Simulation summary

We ran PBE0-1/3 on P2S3 in P2_1/c and found that its computed bandgap energy is 4.58 eV. When Co-site Al (Al(Co)) in CoO6PtSr3 in R-3c (1 of 4 replaced) is calculated with PBEsol, the net spin magnetic moment per cell is 8 Bohr magnetons and the largest on-site spin moment is 2.334 Bohr magnetons. When the (100) surface of RaAgSF in P4/nmm (8.6 Å film) is calculated with HISS+SOC, the computed minimum direct energy gap is 2.810 eV. When Li-site Mg (Mg(Li)) (site 1 of 2) in F6Li2Pb in R3 (1 of 8 replaced) is calculated with HSE06 (remark: doubtful: it includes the strain energy of another functional's geometry), the substitutional energy is -1.53 eV. When GaIn2N3 in P-4m2 is calculated with r²SCAN, the lattice parameter along the a axis is 3.403 angstrom and the c is 14.60 angstrom. When MnNi2W in I4/mmm is calculated with PET-OMat-S (machine-learned potential), the volume per atom is 12.1 Å³/atom. We ran HSE06 on a neutral Ni vacancy (site 2 of 2) in MgNi2AsO6 in R3 (40-atom cell, from the pure elements) (remark: doubtful: it includes the strain energy of another functional's geometry) and found that its defect formation energy is 4.32 eV. We ran r²SCAN on Ru substituting for Rh in LaRhIn2 in Cmcm (1 in 8) and found that its substitutional energy is 0.89 eV. When Co4Ge6Mn in I-42m is calculated with HSE06, the electronic DOS in a window of about ±0.4 eV centered on the Fermi energy is 0.220 states/eV per atom, the spin polarization around the Fermi energy is 7.98 % and the largest on-site spin moment is 4.483 Bohr magnetons. We ran r²SCAN on C-site N (N(C)) in C2GeTi4Zn in P-6m2 (1 of 8 replaced) and found that its substitutional energy is -1.92 eV. We ran PET-OMat-S (machine-learned potential) on NbTa3V in C2/m and found that its modulus of rigidity (Hill average) is 24.34 GPa, its aggregate Young's modulus Y (VRH) is 69.81 GPa and its Poisson's ratio (Hill) is 0.434. When FeINaO6 (11-20) in P312 (10.0 Å thick film) is calculated with r²SCAN, the mean nearest-neighbour distance is 1.875 angstrom, the distance between the top and bottom atomic planes of the slab is 9.922 angstrom and the separation of the closest pair of atoms is 1.609 angstrom.